First-principles data

K3SnS3 (No. 12); the Bethe-Salpeter equation (on r²SCAN's bands); BSE binding energy of the lowest singlet exciton 0.794 eV; splitting between the lowest singlet and the lowest bright exciton 0.000 meV; total oscillator strength per unit volume of the lowest-energy bright exciton 1.25 per nm³; lowest bright exciton oscillator strength for optimally polarised light 3.8 per nm³; exciton singlet–triplet splitting 500.0 meV
AlNS2Cl6 (No. 44); the Bethe-Salpeter equation (on r²SCAN's bands); BSE binding energy of the lowest singlet exciton 1.274 eV; splitting between the lowest singlet and the lowest bright exciton 0.000 meV; total oscillator strength per unit volume of the lowest-energy bright exciton 1.42 per nm³; lowest bright exciton oscillator strength for optimally polarised light 4.3 per nm³; exchange splitting between the lowest singlet and triplet excitons 1480.1 meV
K2Ge3O7 (C2/c); the Bethe-Salpeter equation (on r²SCAN's bands); BSE binding energy of the lowest singlet exciton 0.571 eV
Cd2Ta(BO3)3 (No. 15), gap: G0W0; the Bethe-Salpeter equation (on r²SCAN's bands); BSE binding energy of the lowest singlet exciton 0.850 eV; splitting between the lowest singlet and the lowest bright exciton 0.000 meV; splitting between the lowest singlet and the first non-dark singlet 0.000 meV; total oscillator strength per unit volume of the lowest-energy bright exciton 0.23 per nm³; lowest bright exciton oscillator strength for optimally polarised light 0.7 per nm³; exciton singlet–triplet splitting 105.0 meV
HgBeCl3 (No. 2); the Bethe-Salpeter equation (on r²SCAN's bands); BSE binding energy of the lowest singlet exciton 0.973 eV; splitting between the lowest singlet and the lowest bright exciton 0.000 meV; splitting between the lowest singlet and the first non-dark singlet 0.000 meV; total oscillator strength per unit volume of the lowest-energy bright exciton 3.20 per nm³; lowest bright exciton oscillator strength for optimally polarised light 9.6 per nm³; exciton singlet–triplet splitting 672.0 meV
Mg3ZnTa2O9 (No. 158), gap: G0W0; the Bethe-Salpeter equation (on r²SCAN's bands); BSE binding energy of the lowest singlet exciton 0.662 eV; splitting between the lowest singlet and the lowest bright exciton 0.000 meV; splitting between the lowest singlet and the first non-dark singlet 0.000 meV; total oscillator strength per unit volume of the lowest-energy bright exciton 0.42 per nm³; lowest bright exciton oscillator strength for optimally polarised light 0.6 per nm³; exciton singlet–triplet splitting 191.2 meV
Hg3(SO4)S2 (No. 160); the Bethe-Salpeter equation (on r²SCAN's bands); BSE binding energy of the lowest singlet exciton 0.560 eV; splitting between the lowest singlet and the lowest bright exciton 516 meV; exciton singlet–triplet splitting 38.1 meV
CuHgAlBr6 (No. 5); the Bethe-Salpeter equation (on r²SCAN's bands); BSE binding energy of the lowest singlet exciton 0.668 eV; splitting between the lowest singlet and the lowest bright exciton 168 meV; total oscillator strength per unit volume of the lowest-energy bright exciton 0.10 per nm³; exciton singlet–triplet splitting 52.8 meV
Rb2Cr2O7 (C2/c); the Bethe-Salpeter equation (on r²SCAN's bands); BSE binding energy of the lowest singlet exciton 3.045 eV; splitting between the lowest singlet and the lowest bright exciton 706 meV; splitting between the lowest singlet and the first non-dark singlet 0.000 meV; total oscillator strength per unit volume of the lowest-energy bright exciton 0.21 per nm³; lowest bright exciton oscillator strength for optimally polarised light 0.6 per nm³; exciton singlet–triplet splitting 441.2 meV
sinoite (disilicon dinitride oxide); the Bethe-Salpeter equation (on r²SCAN's bands); BSE binding energy of the lowest singlet exciton 0.563 eV; splitting between the lowest singlet and the first non-dark singlet 0.000 meV; exciton singlet–triplet splitting 124.3 meV
HgCrO4 (P21/c); the Bethe-Salpeter equation (on r²SCAN's bands); BSE binding energy of the lowest singlet exciton 0.503 eV; splitting between the lowest singlet and the lowest bright exciton 251 meV; splitting between the lowest singlet and the first non-dark singlet 0.000 meV; total oscillator strength per unit volume of the lowest-energy bright exciton 0.27 per nm³; lowest bright exciton oscillator strength for optimally polarised light 0.8 per nm³; exciton singlet–triplet splitting 216.8 meV
lithium oxalate (No. 14); the Bethe-Salpeter equation (on r²SCAN's bands); BSE binding energy of the lowest singlet exciton 2.906 eV; offset of the lowest optically bright exciton above S1 1605 meV; total oscillator strength per unit volume of the lowest-energy bright exciton 0.13 per nm³; lowest bright exciton oscillator strength for optimally polarised light 0.4 per nm³; exciton singlet–triplet splitting 546.7 meV
antimonyl chloride (No. 12); the Bethe-Salpeter equation (on r²SCAN's bands); BSE binding energy of the lowest singlet exciton 0.364 eV; splitting between the lowest singlet and the lowest bright exciton 0.000 meV; total oscillator strength per unit volume of the lowest-energy bright exciton 1.18 per nm³; lowest bright exciton oscillator strength for optimally polarised light 3.5 per nm³
RbScF4 (P4/mmm); the Bethe-Salpeter equation (on r²SCAN's bands); BSE binding energy of the lowest singlet exciton 2.695 eV; splitting between the lowest singlet and the lowest bright exciton 0.000 meV; total oscillator strength per unit volume of the lowest-energy bright exciton 0.19 per nm³; lowest bright exciton oscillator strength for optimally polarised light 0.3 per nm³; exciton singlet–triplet splitting 187.5 meV
lead bromochloride (No. 62); the Bethe-Salpeter equation (on r²SCAN's bands); BSE binding energy of the lowest singlet exciton 0.427 eV; splitting between the lowest singlet and the lowest bright exciton 0.000 meV; total oscillator strength per unit volume of the lowest-energy bright exciton 1.80 per nm³; exciton singlet–triplet splitting 130.5 meV
boron oxyfluoride (No. 31), gap: G0W0; the Bethe-Salpeter equation (on r²SCAN's bands); BSE binding energy of the lowest singlet exciton 1.919 eV; splitting between the lowest singlet and the lowest bright exciton 0.000 meV; splitting between the lowest singlet and the first non-dark singlet 0.000 meV; total oscillator strength per unit volume of the lowest-energy bright exciton 0.19 per nm³; lowest bright exciton oscillator strength for optimally polarised light 0.6 per nm³; exciton singlet–triplet splitting 344.6 meV